Computed values

Crystal, Case, Method, Remark, NQCC C_Q for ¹⁷O [MHz]
amorphous InGaZnO4, "O atom (bonded to 1 In, 1 Ga and 2 Zn; 3.11 Å from the defect) at interstitial H (charge -1; as a hydroxyl; nearest metals Ga at 2.2 Å, Zn at 2.4 Å, Ga at 2.4 Å, In at 2.9 Å and Ga at 3.0 Å)", LAK on r²SCAN geometries, "such values missed their lab check; a learned potential made the glass; metals trap two of the electrons, and in HSE06 such forms are almost never as stable as charge +1; includes a lasting rearrangement of the glass; the sign means little, as η is near 1", -2.51